ClK4NpO10S2 (No. 13)
functional: r²SCAN+U
heat of formation: -2.32 eV per atom

BiSnMoO6 (P42nm)
functional: r²SCAN+U
heat of formation: -1.74 eV per atom

BaSrCa2Pt (P4/mmm)
functional: r²SCAN
heat of formation: -0.45 eV per atom

CaSe6Sn5 (No. 12)
functional: r²SCAN+rVV10
heat of formation: -0.73 eV per atom

AlCa2Si (No. 11)
functional: r²SCAN
heat of formation: -0.46 eV per atom

AuCu2Zn (No. 119)
functional: r²SCAN
heat of formation: -0.13 eV per atom

SiTe2Zr4 (No. 140)
functional: r²SCAN
heat of formation: -0.93 eV per atom

Sc4GeTe2Se (P2/m)
functional: r²SCAN
heat of formation: -1.41 eV per atom

MgSrZn (No. 14)
functional: r²SCAN
heat of formation: -0.15 eV per atom

BiSe5Y7 (No. 63)
functional: r²SCAN+rVV10
heat of formation: -1.75 eV per atom

RuZn3Zr2 (No. 166)
functional: r²SCAN
heat of formation: -0.38 eV per atom

CoIn2Se4 (I-42m)
functional: r²SCAN+rVV10
heat of formation: -0.57 eV per atom